First-principles data

formula & space group & case & functional & remark & result \\
\hline
CuMg15Ni16O32 & I4/mmm & - & r2SCAN+U & the magnetic order is undecided & largest atomic magnetic moment 1.65 μB; net magnetization 0.02 T; energy advantage of parallel spin alignment over the best alternative arrangement -119 meV per magnetic atom \\
rhombohedral KO$_2$Tl(10$\bar{1}$7) surface & R$\bar{3}$m & - & r2SCAN & - & surface formation energy 0.56 J m-2 \\
cubic Ir$_7$Ti & Fm$\bar{3}$m & - & r2SCAN & - & magnetization M 0.00 μ_B/atom \\
PbBiCuO2Se & P4/nmm & - & r2SCAN+rVV10 & - & ρ 9.10 g/cc; energy above the lowest-energy combination of other phases 13 meV per atom; crystal binding energy relative to isolated atoms 3.96 eV/atom \\
monoclinic HfN$_9$Zn$_3$Zr$_5$ & Cm & neutral $\mathrm{Vac_{Zn}}$ center & r2SCAN & - & total magnetic moment difference (cell with one vacancy minus perfect cell) 0.00 μB \\
Lu2FeIr5B2 & P4/mbm & (310) surface & r2SCAN & - & surface formation energy 2.55 J m-2 \\
orthorhombic lanthanum metaphosphate (LaP$_3$O$_9$) & C222$_1$ & neutral $\mathrm{Vac_{La}}$ center & r2SCAN & - & total magnetic moment difference (cell with one vacancy minus perfect cell) 1 μB \\
ZrWC2 & P63/mmc & (10-13) surface & r2SCAN & - & surface formation energy 2.67 J m-2 \\
trigonal Ba$_2$Cl$_2$PRb & P$\bar{3}$m1 & - & HSE06 & - & calculated bandgap energy 2.11 eV \\
tetragonal Ge$_7$Ir$_2$Pt & I4/mmm & - & r2SCAN & - & cell volume per atom 17.0 Å³ per atom \\
tetragonal N$_{36}$Th$_{35}$ & P4/mmm & - & r2SCAN & - & ρ 11.54 g/cc; energy above the lowest-energy combination of other phases 37 meV per atom; crystal binding energy relative to isolated atoms 7.06 eV/atom; total density of states (TDOS) at E$_F$ 0.46 per eV per atom \\
triclinic BCo$_7$Cs$_{16}$Li$_{16}$O$_{32}$ & P1 & - & r2SCAN+U & - & cell volume per atom 16.6 Å³ per atom \\
orthorhombic AlNbPt & Cmcm & - & r2SCAN & - & formation energy from the elements -0.78 eV/atom \\
monoclinic Mg$_2$Na$_3$NbO$_6$ & C2/m & neutral $\mathrm{Vac_{Nb}}$ center, at the Nb-rich extreme & PBEsol & - & formation energy E$_f$ 15.67 eV \\
NiIrGe2 & P21/c & - & r2SCAN & - & calculated bandgap energy 0.00 eV \\
YNbO4 & I41/amd & - & r2SCAN & - & formation energy from the elements -3.35 eV/atom \\
MgHfAs2 & Pnnm & - & r2SCAN & - & K$_0$ 93 GPa \\
monoclinic BiI$_6$Tl$_3$ & P2$_1$/c & - & DD-RSH-CAM with spin-orbit coupling & - & calculated bandgap energy 2.62 eV \\
trigonal AgCl$_4$Nd(10$\bar{1}$0) surface & P3 & - & r2SCAN+rVV10 & - & surface formation energy 0.43 J m-2 \\
Ba3Hf3O6(BO3)2 & P-62m & - & HSE06 & - & calculated bandgap energy 5.30 eV \\
orthorhombic AgAlCuGaS$_4$ & P222$_1$ & - & HSE06 & - & calculated minimum direct band gap 2.54 eV \\
hexagonal As$_4$Ni$_3$Rh$_3$Sr & P$\bar{6}$m2 & - & LDA & - & ρ 9.24 g/cc; total density of states (TDOS) at E$_F$ 0.41 per eV per atom \\
monoclinic GeLa$_3$Te$_2$ & C2/m & - & r2SCAN+rVV10 & - & ρ 6.26 g/cc; energy above the lowest-energy combination of other phases -19 meV per atom; crystal binding energy relative to isolated atoms 5.28 eV/atom; total density of states (TDOS) at E$_F$ 0.37 per eV per atom \\
cubic AlHgPd$_6$ & Fm$\bar{3}$m & - & r2SCAN & - & elastic shear modulus 34 GPa; modulus of elasticity 96 GPa \\